DFT results

Within PBE+D3(BJ), a freestanding sheet of MoSeTe [R3m, #160] (1 ML) is found to have a cleavage energy E_cl of 0.6 J/m^2.